Compound, Symmetry, Case, Theory, Remark, Result
NiAs-type MgTe, "P6₃/mmc, #194", "Ti_Mg defect, 1 in every 36 substituted", r2SCAN+rVV10, -, net spin magnetisation per cell 2 Bohr magnetons; maximum local spin moment 1.663 Bohr magnetons
MgV2ZrO6, R3, "Sn substituting for V (site 1 of 2), 1 in 8", r2SCAN+D3(BJ)-ATM, -, net spin magnetisation per cell 15 Bohr magnetons; maximum local spin moment 1.910 Bohr magnetons
NiWO4, P2/c, "Hf substituting for W, 1 in 4", GGA-PBEsol, not the ground state, net spin magnetisation per cell 6 Bohr magnetons; maximum local spin moment 1.357 Bohr magnetons
KCl, -, "neutral V_K defect, 32-atom simulation cell", mBJ, -, net spin magnetisation per cell 1 Bohr magnetons; maximum local spin moment 0.139 Bohr magnetons
InAlS₃, "P6₃/mmc, #194", "neutral Inᵢ defect, 30-atom simulation cell", GGA-PBEsol, doubtful, net spin magnetisation per cell 0.179 Bohr magnetons; maximum local spin moment 0.006 Bohr magnetons
Al2Ti2GeO9, C2/m, "F substituting for O (site 1 of 7), 1 in 18", mBJ, -, net spin magnetisation per cell 1 Bohr magnetons; maximum local spin moment 0.501 Bohr magnetons
betaII-Li₂MnSiO₄, -, "Fe_Mn defect, 1 in every 4 substituted", PBEsol+SOC, -, net spin magnetisation per cell 19 Bohr magnetons; maximum local spin moment 4.381 Bohr magnetons; maximum absolute site-resolved orbital moment m_orb 0.121 Bohr magnetons
LaVO₄, "P2₁/c, #14", "P_O defect (site 2 of 4), 1 in every 16 substituted", rVV10+U, -, net spin magnetisation per cell 1 Bohr magnetons; maximum local spin moment 0.845 Bohr magnetons